First-principles data

[PBEsol] triclinic SnHgCuNaSSe3 (#1): volume = 26.0 Å³/atom
[rMS-RPBEl] rhombohedral AuNiIrBa (#160): volume = 23.2 Å³/atom
[PBEsol] rhombohedral InHgPTe (#160), +3% biaxial strain parallel to (10-10): ΔE vs. the undeformed cell = 14.38 meV per atom, average in-plane normal stress (+ tensile, − compressive) = 2.547 GPa
[optB86b-vdW] tetragonal Cu2CoCaO4 (#123): density of electronic states g(E) within roughly 0.2 eV on either side of the Fermi level = 0.704 states/eV per atom, spin polarization around the Fermi energy = -81.55 %, max. atomic spin moment ms = 1.241 μB
[MACE-MPA-0 (machine-learned potential)] orthorhombic TaW2 (#63): volume = 16.7 Å³/atom
[r2SCAN] trigonal PtLaSbO6 (#149), (0001) in-plane biaxial strain of +1.6%, no out-of-plane cell relaxation: mean NN distance = 2.068 Å, shortest O–neighbor distance in the first coordination shell = 2.014 Å, distance from O to its farthest first-shell neighbor = 2.032 Å
[PBEsol] cubic RhHfAs (#216), in the TiRhAs lattice: computed band gap Eg = 1.20 eV
[HSE06] Nb2Pt (I4/mcm), at 3 GPa (remark: without LO-TO splitting): highest phonon wavenumber at q = 0 (without LO–TO splitting) = 281 1/cm
[r2SCAN] tetragonal Zn4BeSe5 (#82) (remark: without LO-TO splitting): highest phonon wavenumber at q = 0 (without LO–TO splitting) = 456 1/cm
[rev-vdW-DF2] orthorhombic AlPS4 (aluminum thiophosphate) (#23): min. optical phonon freq. at Γ (imag. as negative) = 78.07 1/cm, average lattice thermal conductivity at 300 K = 7.397 W/mK, Tr(κL)/3 at 300 K with zero isotopic mass variance = 7.468 W/mK
[PBEsol] orthorhombic TaAgCs2Se4 (#70), ε_[010] = +1%, uniaxial: distance from Ag to its farthest first-shell neighbor = 2.614 Å, average lateral strain = -0.252 %
[MN12-SX] orthorhombic Zn2SeTe (#31): computed band gap Eg = 1.87 eV; vs experiment: ZnSe0.5Te0.5 (alloy, F-43m): band gap 2.12 eV
[PBEsol] hexagonal AlRuY (#187): min. optical phonon freq. at Γ (imag. as negative) = 108.6 1/cm
[PBEsol+DMFT] monoclinic ZrTiS3Se (#8): largest persistent d-electron local moment in the paramagnet = 0.017 μB, instantaneous d-shell moment (maximum over sites) = 1.440 μB
[MEAM (force field)] orthorhombic PdV5 (#65) (remark: doubtful: it relaxed to a cell whose proportions differ from the given one's by over 8%; without LO-TO splitting): highest phonon wavenumber at q = 0 (without LO–TO splitting) = 285 1/cm
[PBEsol] monoclinic Ir3Rb2CsSe6 (#8): volume = 24.0 Å³/atom